First-principles data

RPBE//PBE0-D3(BJ) run on gas-phase reaction Sc(acac)3 → Sc(acac)2 + acac, acac: acetylacetonate (remark: not checked against measurements) finished: 298 K enthalpy of reaction = 347.9 kJ mol⁻¹
PBE0-D3(BJ) run on gas-phase reaction Ni(dmamp)2 + NH3 → Ni(NH2)(dmamp) + Hdmamp, dmamp: 1-dimethylamino-2-methyl-2-propoxo (remark: not checked against measurements; a ground state's spin is unsure) finished: molar enthalpy of reaction, Δ_rH_m, at 298 K = 100.4 kJ mol⁻¹, reaction entropy at a temperature of 298 K and a pressure of 1 bar = 98 J/(mol K)
PBE0-D3(BJ) run on the gas-phase reaction TaCl3 → TaCl2 + Cl (remark: a ground state's spin is unsure) finished: 298 K enthalpy of reaction = 454.4 kJ mol⁻¹, entropy change on reaction at a temperature of 298 K and a pressure of 1 bar = 128 J/(mol K)
r2SCAN-D4//ωB97X-D3(BJ) run on gas-phase ligand substitution of the iridium acetylacetonate complex Ir(acac)(CO)2 with SiH2I2 yielding IrI(CO)2 and SiH2IOC(CH3)(CHC(CH3)(O)), acac: acetylacetonate (remark: not checked against measurements) finished: H(products) − H(reactants) at 298 K = 66.2 kJ mol⁻¹
ωB97M-V//PBE0-D3(BJ) run on gas-phase reaction Sb(SiMe3)3 + H2O → Sb(SiMe3)2(OH) + SiHMe3 (remark: not checked against measurements) finished: molar enthalpy of reaction, Δ_rH_m, at 298 K = 60.1 kJ mol⁻¹, G(products) − G(reactants) at 298 K and 1 bar = 45 kJ mol⁻¹, G(products) − G(reactants) at 500 K and 1 bar = 35 kJ mol⁻¹, G(products) − G(reactants) at 700 K and 1 bar = 24 kJ mol⁻¹
ωB97M-V//PBE0-D3(BJ) in PySCF run on gas-phase reaction Ge2H6 → GeH(GeH3) + H2 (remark: not checked against measurements) finished: molar enthalpy of reaction, Δ_rH_m, at 298 K = 165.1 kJ mol⁻¹
PBE0-D3(BJ)//ωB97X-D3(BJ) run on the gas-phase reaction HfCp2Cl2 + Si(O)(OSiH3)2 → Hf(OSiCl(OSiH3)2)Cp2Cl, second reactant: a molecular model of a silanone, which is an Si=O; surface modeled: silica (remark: not checked against measurements) finished: H(products) − H(reactants) at 298 K = -291.3 kJ mol⁻¹
ωB97M-V//PBE0-D3(BJ) run on gas-phase reaction Si(iBu)4 → SiH(iBu)3 + Me2C=CH2 (remark: not checked against measurements) finished: molar enthalpy of reaction, Δ_rH_m, at 298 K = 111.1 kJ mol⁻¹, G(products) − G(reactants) at 298 K and 1 bar = 51 kJ mol⁻¹, G(products) − G(reactants) at 500 K and 1 bar = 9 kJ mol⁻¹, G(products) − G(reactants) at 700 K and 1 bar = -32 kJ mol⁻¹
r2SCAN+rVV10//PBE0-D3(BJ) run on the gas-phase reaction Nb(CH3O)5 → Nb(CH3O)3(HCHO) + CH3OH (remark: not checked against measurements) finished: 298 K enthalpy of reaction = 167.6 kJ mol⁻¹
PW6B95-D3(BJ)//ωB97X-D3(BJ) run on SiHCl3 + OH → SiCl3 + H2O (abstraction, gas phase) finished: H(products) − H(reactants) at 298 K = -110.4 kJ mol⁻¹
RPBE//PBE0-D3(BJ) run on gas-phase reaction CH3CHCH2 → CH2CHCH2 + H finished: 298 K enthalpy of reaction = 336.1 kJ mol⁻¹
CCSD(T)//PBE0-D3(BJ) run on gas-phase reaction Si(OMe)4 + NH3 → Si(NH2)(OMe)3 + MeOH (remark: not checked against measurements) finished: molar enthalpy of reaction, Δ_rH_m, at 298 K = 51.5 kJ mol⁻¹